ωB97M-V/SMD//B3LYP-D4 with no outer waters and a literature proton hydration energy predicts that the aqueous half-reaction [Ni(H2O)6]³⁺ + e⁻ ⇌ [Ni(H2O)6]²⁺ (remark: this method missed its lab check; the method's mean absolute error on like measurements is 0.49 V) has a standard reduction potential vs SHE of 3.98 V. r2SCAN-D4/SMD//B3LYP-D4 with 12 explicit outer waters predicts that the aqueous half-reaction [Fe(CN)3(H2O)3] + e⁻ ⇌ [Fe(CN)3(H2O)3]⁻ (ligand, in any protonation state: cyanide) (remark: the method's mean absolute error on like measurements is 0.30 V; a species may have a lower form) has a standard reduction potential vs SHE of -0.24 V. r2SCAN-D4/SMD//B3LYP-D4 with 12 explicit outer waters gives the aqueous half-reaction [Ce(OH)4(H2O)2] + H⁺ + e⁻ ⇌ [Ce(OH)3(H2O)3] (remark: the method's mean absolute error on like measurements is 0.30 V; Ce's f orbital was held fixed, which can move it by several kJ/mol) a standard reduction potential vs SHE of 0.61 V. ωB97M-V/C-PCM//B3LYP-D4 with no outer waters and a literature proton hydration energy predicts that the aqueous half-reaction [MnCl(H2O)5]²⁺ + e⁻ ⇌ [MnCl(H2O)5]⁺ (remark: the same calculation in ωB97M-V/SMD missed its lab check) has a standard reduction potential vs SHE of 2.57 V.